Simulation summary

Compound	Case	Functional	Remark	Bond length between adsorbate F and surface Ta [Å]	Height h above the top non-H atom of the adsorbate-free slab [Å]
TaN(100) (cubic, clean, distorted)	F atom (bonded to Ta of the surface; one of 2 alike) of reacted CF2 (split into C (on N and Ta) and 2 × F (on Ta)), adsorption density 0.65 nm⁻²	r2SCAN+rVV10	the thin slab distorts; the surface is metastable, as it has a lower form; other products may be lower	1.91	1.4